{"compound": "monoclinic zirconium dioxide", "space_group": "P2_1/c", "system": "vacancy-Hf pair (Va_O–Hf_Zr), charge +2, on the O site with 3 Zr at 2.05 to 2.16 Å, atom: Zr with 6 O at 2.04 to 2.22 Å, 2.3 Å from the defect", "method": "DFT (r2SCAN)", "ground-state partial charge on zirconium from Bader analysis [e]": 2.60, "Zr Bader charge variation ΔQ with respect to the perfect lattice [e]": -0.06}
{"compound": "ordered Hf0.5Zr0.5O2", "space_group": "Pc", "system": "Ga-C pair (Ga_Hf–C_O), polar orthorhombic polymorph, (001) planes occupied alternately by hafnium and zirconium, defect of net charge -3 at the oxygen position 2.12 to 2.24 Å from 2 Hf and 2.15 to 2.26 Å from 2 Zr", "method": "DFT (r2SCAN)", "Zr Bader charge (one atom, 3.8 Å from the defect center) [e]": 2.67, "Zr Bader charge (one atom, 4.0 Å from the defect center) [e]": 2.65}
{"compound": "corundum (aluminum oxide)", "system": "Zr-C pair (Zr_Al–C_Al), charge +2, atom: Zr with 6 O at 2.03 to 2.07 Å, part of the defect", "method": "DFT (r2SCAN)", "ground-state partial charge on zirconium from Bader analysis [e]": 2.66}
{"compound": "zircon (ZrSiO4)", "system": "Y-P pair (Y_Zr–P_Si), charge state 0", "method": "DFT (r2SCAN)", "Zr Bader charge (one atom, 4.5 Å from the defect center) [e]": 2.75, "2-atom average of the O net atomic charge (Bader) at 4.6 Å from the defect center [e]": -1.48}